DFT results

α-cristobalite SiO2(101) with 4.9 single silanols per nm², band of the skeletal bend at C bonded to O and Ru (mixed with the skeletal bend at Ru bonded to seven C and O; the 3rd highest in wavenumber of 3 such; one mode per cell) at the reacting site after the step O-H* + RuCpEt(CO)2 → O-Ru(C5H5)(CO)2* + C2H6, 1.6 nm² cell / r²SCAN+rVV10 (remark: such values missed their lab check in r2SCAN+rVV10; the product may have lower forms) / ω_harm 453 cm^-1 / vibrational wavenumber in the harmonic approximation with hydrogen exchanged for deuterium 452 cm^-1
sapphire (Al2O3), O(i)–Y(Al) complex, charge +1, C1 symmetry, local vibrational mode: the only one, mainly a stretch of O-O / PBEsol at r²SCAN's lattice (remark: its lab check passed, but had no case like this) / harmonic vibrational wavenumber 1096 cm^-1
hydroxylated monoclinic HfO2(-111), with 2.3 terminal OH and 2.3 bridging OH per nm², band of the torsion of OH bonded to Hf (mixed with the motion of the slab's own bonds; one mode per cell) at the reacting site before the step O-H* + RuCp2 → O-Ru(C5H5)* + CpH, 1.3 nm² cell / r²SCAN+rVV10 (remark: such values missed their lab check in r2SCAN+rVV10; less sure, as it couples to atoms that were held) / ω_harm 546 cm^-1
OZn, Li(i)–Cu(Zn) complex, charge 0, Cs symmetry, local vibrational mode: the highest of 7, mostly of atoms other than the defect's Li / PBEsol at r²SCAN's lattice (remark: its lab check passed, but had no case like this) / harmonic vibrational wavenumber 668 cm^-1
GaN, F(i)–Sn(Ga) complex, charge +1, C1 symmetry, local vibrational mode: the highest of 3, mostly of atoms other than the defect's F / PBEsol at r²SCAN's lattice (remark: may lie within the host's longitudinal optical band) / harmonic vibrational wavenumber 733 cm^-1
a-Si3N4 surface model with NH2 and NH terminations (areal densities of 4.3 and 4.3 nm⁻², respectively), band of the rock of NH2 bonded to Si (3 modes per cell) at the reacting site before the step N-H* + Hf(NMe2)4 → N-Hf(NMe2)3* + HNMe2, cell covering 1.2 square nanometres / PBEsol (remark: such values missed their lab check in r2SCAN+rVV10; one small patch, and a learned potential made the glass) / intensity-weighted mean harmonic frequency 851 cm^-1
4H-CSi, F(i)–Ti(Si) complex, 4H polytype, charge +1, nearly C3v symmetry, local vibrational mode: the only one, mainly a stretch of C-F / RPBE at r²SCAN's lattice (remark: may lie within the host's longitudinal optical band) / harmonic vibrational wavenumber 951 cm^-1
clean (110) surface of molybdenum, band of the rock of CH3 bonded to three Mo (mixed with the symmetric Mo-C stretch of CH3 bonded to three Mo; the lower in wavenumber of 2 such; one mode per cell) at the reacting site after the step GaMe3 → GaMe2* + Me*, cell covering 1.1 square nanometres / rev-vdW-DF2 (remark: such values missed their lab check in r2SCAN+rVV10; the product may have lower forms) / ω_harm 346 cm^-1
Si(110) slab with H atoms on the remaining surface sites, band of the Ge-Cl stretch of Cl bonded to Ge (one mode per cell) at the reacting site after the step SiHCl3(g) → SiHCl2* + Cl* (at two bonded surface atoms (bare Ge and bare Ge)), cell covering 1.3 square nanometres / PBEsol (remark: the product may have lower forms) / ω_harm 358 cm^-1
molybdenite (MoS2) in #194, W(Mo)–N(S) complex, 2H polytype, at the measured lattice, charge 0, Cs symmetry, local vibrational mode: the highest of 3 / HSE06 / harmonic vibrational wavenumber 622 cm^-1
MgO, H(i)–Al(Mg) complex, charge 0, Cs symmetry, local vibrational mode: the 3rd highest of 4 / PBEsol at r²SCAN's lattice / vibrational wavenumber in the harmonic approximation using a cell with 78 sites and a single k point 1466 cm^-1
Ru(0001) with 0.25 ML of O in hcp hollows, (2×2), band of the antisymmetric deformation of CH3 bonded to N (the lower in wavenumber of 2 such; one mode per cell) at the reacting site after the step Ti(NMe2)4 → Ti(NMe2)3* + NMe2*, cell covering 1.0 square nanometres / r²SCAN+rVV10 (remark: such values missed their lab check in r2SCAN+rVV10; the product may have lower forms) / ω_harm 1357 cm^-1 / vibrational wavenumber in the harmonic approximation with hydrogen exchanged for deuterium 972 cm^-1
a-InGaZnO4 terminated by OH at an areal density of 6.9 nm⁻², band of the C-C stretch of CH3 bonded to C (mixed with the rock of CH3 bonded to C; the 2nd highest in wavenumber of 4 such; one mode per cell) at the reacting site before the step O-SiH2(NHtBu)* + H2O → O-SiH2(OH)* + tBuNH2 (earlier: SiH2(NHtBu)2 binds at O-H and loses NHtBu as tBuNH2), cell covering 1.2 square nanometres / r²SCAN+rVV10 (remark: such values missed their lab check in r2SCAN+rVV10; one small patch, and a learned potential made the glass) / ω_harm 919 cm^-1 / vibrational wavenumber in the harmonic approximation with hydrogen exchanged for deuterium 747 cm^-1
cubic Sc2O3 in Ia-3, interstitial H next to interstitial H, charge 0, C1 symmetry, local vibrational mode: the 3rd highest of 4, mainly a rattling of the whole H2 molecule / PBEsol at r²SCAN's lattice (remark: the structure may be metastable in r2SCAN) / harmonic vibrational wavenumber 859 cm^-1
bixbyite O3Y2, O(i), charge +2, C1 symmetry, local vibrational mode: the 2nd highest of 2, an asymmetric O-O-O stretch / PBEsol at r²SCAN's lattice (remark: its lab check passed, but had no case like this) / harmonic vibrational wavenumber 627 cm^-1